DFT results

crystal  system  theory  remark  activation barrier (from the adsorbed state) [eV]
amorphous SiO2 surface with an OH density of 4.1 nm⁻²  reaction O-H* + Ru(EtCp)2 → O-Ru(EtCp)* + EtCpH (Ru(EtCp)2 = bis(ethylcyclopentadienyl)ruthenium) at a full inhibitor layer of CF3COOH (bound by CF3COOH + OH* → C2O2F3* + H2O; 3.4 per nm²), 1.45 nm² cell  optB88-vdW//r²SCAN+rVV10  not checked against measurements; a higher saddle may lie on the way; crowded by its periodic images; from a constrained structure, not a true saddle; one patch of a glass that a learned potential made; the slab has a lower form  3.40